Simulation summary

Q: What does r2SCAN+rVV10 + transition-state theory with a kT/h prefactor give for a C dangling bond (backed by three Si, a C adatom on the hollow site) near the interface of SiO2 on the polar faces of 4H-SiC (model 4) (0.5 Å into the amorphous SiO2 from interface 1, the Si face, (0001), of 4H-SiC against SiO2, total charge 0, reaction: C• + H2 → C-H + H) (remark: one path at one site in one model; the released atom ends up bonded, not free; the same calculation in HSE06 missed its lab check)?
A: The base-10 logarithm of the zero-point-corrected forward rate in s⁻¹ at 125 °C is 8.3, the base-10 logarithm of the zero-point-corrected forward rate in s⁻¹ at 400 °C is 10.4, the log10(k_rev/s⁻¹) with zero-point energy correction at 125 °C is -17.4 and the log10(k_rev/s⁻¹) with zero-point energy correction at 400 °C is -4.8.

Task: estimate the HSE06 + transition-state theory with a kT/h prefactor result for a Si dangling bond bonded to two O atoms and one Si atom near the interface between SiO2 and Si(001) in model 2 (0.9 Å into the amorphous SiO2 from interface 1, total charge 0, reaction: Si-H + HF → Si-F + H2) (remark: one path at one site in one model; the reactants have a lower arrangement; not checked against measurements).
Answer: base-10 logarithm of the zero-point-corrected forward rate in s⁻¹ at 125 °C -2.3 and base-10 logarithm of the zero-point-corrected forward rate in s⁻¹ at 400 °C 4.1

Q: What does LC-ωPBE + transition-state theory with a kT/h prefactor give for Si dangling bond with two Si and one O back bonds near the interface of Si(001) with a HfO2/SiO2 stack (0.6 Å into the Si from interface 1, the upper (001) face of Si against SiO2, total charge 0, reaction: Si• + HCl → Si-Cl + H) (remark: one path at one site in one model; the released atom ends up bonded, not free; not checked against measurements)?
A: The base-10 logarithm of the zero-point-corrected forward rate in s⁻¹ at 125 °C is 6.4 and the base-10 logarithm of the zero-point-corrected forward rate in s⁻¹ at 400 °C is 9.3.

Q: What does r2SCAN + transition-state theory with a kT/h prefactor give for oxygen vacancy (V_O) close to the interface between amorphous Al2O3 and amorphous InGaZn4O7 (6.4 Å into the amorphous InGaZn4O7 from interface 1, total charge 0, reaction: the O vacancy + H2 → 2 H on its cations) (remark: one path at one site in one model; not checked against measurements)?
A: The base-10 logarithm of the zero-point-corrected forward rate in s⁻¹ at 125 °C is 2.4, the base-10 logarithm of the zero-point-corrected forward rate in s⁻¹ at 400 °C is 6.9, the log10(k_rev/s⁻¹) with zero-point energy correction at 125 °C is -1.4 and the log10(k_rev/s⁻¹) with zero-point energy correction at 400 °C is 4.7.